DFT (r2SCAN) predicts that Zr3Si5C8 in P3m1 has a calculated maximum gap around the Fermi energy of 1.037 eV and a calculated highest occupied to lowest unoccupied eigenvalue gap of 1.037 eV.

hybrid DFT (HSE06) predicts that BiAgLa2 in P4/mmm has a mean density of states in a window of roughly ±0.4 eV centred on EF of 0.707 states/eV per atom.

DFT-PBEsol gives HgZn2MgSTe3 in Pm (remark: doubtful: the gap is so narrow that the bands may be inverted) an electron effective mass of 0.06 mₑ.

hybrid DFT (HSE06) predicts that ZnCdMg2S4 in Cm has a calculated lowest direct band-gap energy E_dir of 3.291 eV.

DFT (LDA) gives germanium on the boron site (Ge_B) (next to 3 N) in B5N4As in Imm2 (substituted fraction x = 1/25) (remark: doubtful: it includes the strain energy of another functional's geometry) an energy of substitution of 5.7 eV.

DFT-PBEsol predicts that Bi6Ag13Mn2O18 in R3m (large pair separation) has a lattice parameter a of 10.41 Å, a c of 19.21 Å and a shortest Mn···Mn pair distance d_min of 3.037 Å.

hybrid DFT (HSE06) gives arsenic on the sulfur site (As_S) (site 2 of 3) in Pb7S3Se4 in Cm (substituted fraction x = 1/9) a calculated maximum gap around the Fermi energy of 0.610 eV and a calculated highest occupied to lowest unoccupied eigenvalue gap of 0.000 eV.

DFT (LDA) gives AuCu3-type Tl3Y (111) in Pm-3m (8.1 Å thick film) a work function φ of 4.1 eV.

PET-OMat-S (machine-learned potential) predicts that Ga5IrZr3 in P-62m (remark: without LO-TO splitting) has a highest Γ-point phonon frequency of 224 cm^-1.

DFT-PBEsol gives Bi2IrSc4 in I4/mcm a lowest ω_opt(Γ) (< 0 if imaginary) of 59.27 cm^-1.

MACE-MPA-0 (machine-learned potential) gives a neutral barium vacancy defect (Vac_Ba) in Pd4ScBa2Sb3 in P-4m2 (30-atom simulation cell, with respect to the elemental phases) an E_f of 2.9 eV.

DFT (r2SCAN) predicts that Zn3Mo (111) in Pm-3m (4.4 Å thick film) has a surface formation energy of 1.8 J/m2.

DFT (r2SCAN) predicts that Ga substituting for Zn in ZnBF5 in C2/c (1 in 4) has an energy of substitution of 1.9 eV.

DFT-PBEsol predicts that GaFe3Ta2 (10-10) in P63/mmc (12.5 Å thick film) has a net magnetization of 0.7 μB per atom.

r2SCAN+SOC gives Mg substituting for Al (next to 4 N) in Al3N2As in P63mc (1 in 24) a mean density of states in a window of roughly ±0.4 eV centred on EF of 0.069 states/eV per atom.

hybrid DFT (HSE06) gives a thin film exposing the (100) face of InAg5Au4 (slab thickness of about 7 Å, surface indexed in the ordered cell) (remark: doubtful) a mean density of states in a window of roughly ±0.2 eV centred on EF of 0.173 states/eV per atom.

hybrid DFT (HSE06) predicts that S substituting for N (site 2 of 2) in MgCN2 in Pnma (1 in 16) has a calculated maximum gap around the Fermi energy of 2.371 eV, a calculated highest occupied to lowest unoccupied eigenvalue gap of 2.371 eV, a total magnetization of the cell of 1 Bohr magnetons and a max. atomic spin moment ms of 0.159 Bohr magnetons.

DFT-PBEsol predicts that scandium on the hafnium site (Sc_Hf) (site 2 of 3) in Al2TaHf3C2 in P3m1 (substituted fraction x = 1/12) has an energy of substitution of 0.5 eV.

PET-MAD-S 1.6 (machine-learned potential) gives the (110) surface of InGaBi2 in I-42d (6.9 Å film) a surface formation energy of 0.4 J/m2.

HSEsol predicts that a neutral Ti interstitial in Hf2Ti2N3 in P-1 (35-atom cell) has a mean density of states in a window of roughly ±0.4 eV centred on EF of 0.327 states/eV per atom.

DFT-PBEsol gives tin on the platinum site (Sn_Pt) in Bi2Pt3Se2 in I213 (substituted fraction x = 1/12) a mean density of states in a window of roughly ±0.4 eV centred on EF of 0.310 states/eV per atom.

r2SCAN+D3(BJ) gives germanium on the carbon site (Ge_C) in AgNCO in P21/m (substituted fraction x = 1/8) a calculated maximum gap around the Fermi energy of 2.233 eV and a calculated highest occupied to lowest unoccupied eigenvalue gap of 2.233 eV.

DFT-PBEsol gives MoVO5 in Cm a formation energy from the elements of -2.1 eV/atom.

DD-r2SCANH gives arsenic on the silicon site (As_Si) (site 2 of 5) in GeSi5 in P-6m2 (substituted fraction x = 1/40) (remark: doubtful) a total magnetization of the cell of 0.500 Bohr magnetons and a max. atomic spin moment ms of 0.006 Bohr magnetons.

hybrid DFT (HSE06) gives neutral antisite nickel on the zinc sublattice (Ni_Zn) (next to 5 Cu and 3 Ni) in Zn3Cu2Ni in P-3m1 (36 atoms per supercell) a mean density of states in a window of roughly ±0.4 eV centred on EF of 0.277 states/eV per atom.

optB86b-vdW gives phosphorus on the sulfur site (P_S) (site 4 of 5) in Sn2Zr2S5Se3 in P3m1 (substituted fraction x = 1/20) a total magnetization of the cell of 0.936 Bohr magnetons and a max. atomic spin moment ms of 0.188 Bohr magnetons.

DD-r2SCANH gives thortveitite-type Sc2Ge2O7 a calculated maximum gap around the Fermi energy of 7.801 eV and a calculated highest occupied to lowest unoccupied eigenvalue gap of 7.801 eV.

hybrid DFT (HSE06) predicts that the (11-20) surface of InAlPSb in R3m (10.5 Å film) has a calculated electronic band gap of 1.0 eV.

hybrid DFT (HSE06) gives a neutral Zr vacancy in SrZrPd2 in P4/mmm (32-atom cell, from the pure elements) (remark: doubtful: it includes the strain energy of another functional's geometry) an E_f of 2.9 eV.

MACE-MPA-0 (machine-learned potential) predicts that a neutral Pd vacancy in Mg3Pd4Al in I4/mmm (32-atom cell, from the pure elements) has an E_f of 1.7 eV.

BEEF-vdW gives aluminum on the indium site (Al_In) in Ga3InP2Sb2 in C2 (substituted fraction x = 1/4) a calculated maximum gap around the Fermi energy of 0.284 eV and a calculated highest occupied to lowest unoccupied eigenvalue gap of 0.284 eV.

r2SCAN+SOC gives CuNbHfSi2 in C2/m a mean density of states in a window of roughly ±0.4 eV centred on EF of 0.253 states/eV per atom.